With PBEsol, we obtain for the germanium-vacancy pair (GeTi–VTi) in hexagonal close-packed titanium (lowest-energy state along the hop path) a solute local moment of 0.0 μ_B and a defect-induced magnetic moment change ΔM of 0.0 μ_B.
Calculations on a substitutional rhodium dopant (RhNi) in fcc nickel with PBEsol yield a solute local moment of 0.6 μ_B and a defect-induced magnetic moment change ΔM of 0.2 μ_B.
Calculations on a substitutional iron dopant (FeAu) in fcc gold with PBEsol yield a solute local moment of 3.1 μ_B and a defect-induced magnetic moment change ΔM of 3.1 μ_B.
With PBEsol, we obtain for Ti on Ag's site next to a vacancy of Ag in Ag in Fm-3m (in the lowest form on its migration path) a solute local moment of 0.9 μ_B and a defect-induced magnetic moment change ΔM of 1.4 μ_B.
With PBEsol, we obtain for a substitutional iron dopant (FeCo) in cobalt in No. 225 a solute local moment of 2.5 μ_B and a defect-induced magnetic moment change ΔM of 0.8 μ_B.
Calculations on a substitutional lithium dopant (LiFe) in ferrite (iron) with PBEsol yield a solute local moment of 0.0 μ_B and a defect-induced magnetic moment change ΔM of -3.5 μ_B.
With r²SCAN, we obtain for the chromium-vacancy pair (CrCu–VCu) in fcc copper (lowest-energy state along the hop path) a solute local moment of 3.5 μ_B and a defect-induced magnetic moment change ΔM of 4.3 μ_B.
Calculations on a substitutional chromium dopant (CrTa) in tantalum in No. 229 with PBEsol yield a solute local moment of 0.0 μ_B and a defect-induced magnetic moment change ΔM of 0.0 μ_B.
With r²SCAN, we obtain for Co on Rh's site in Rh in Fm-3m a solute local moment of 2.2 μ_B and a defect-induced magnetic moment change ΔM of 3.5 μ_B.
With RPBE, we obtain for the manganese-vacancy pair (MnAl–VAl) in alpha-aluminum (lowest-energy state along the hop path) a solute local moment of 2.7 μ_B and a defect-induced magnetic moment change ΔM of 2.7 μ_B.